a near-interface interstitial O atom in the Al2O3-on-GaN(0001) stack (3.8 Å into the amorphous Al2O3 from interface 1, the Ga face, (0001), of GaN against Al2O3, bonded to 2 Al + 1 Ga at charge 0, bonded to 2 Al + 1 Ga at charge -2) was studied in HSE06 (remark: one site in one model; a metastable level; the defect moves or rebonds away from this site; this method missed its lab check; includes rebonding), where its ΔQ between the relaxed geometries of charge states 0 and -1 equals 6.4 amu^½ Å.